Simulation summary

crystal; method; remark; result
cubic ZnSe (110)/monoclinic ScAl3N4 (010) [wurtzite (11-20)] junction; r²SCAN+rVV10 with HSE06 band edges; -; "valence offset (film less substrate) 0.751 eV; conduction offset (film less substrate) -1.95 eV"
cubic TaN (100)/tetragonal K2UO4 (001) junction; r²SCAN+rVV10; this method failed a lab check: work of separation; work of separation 1.05 J/m²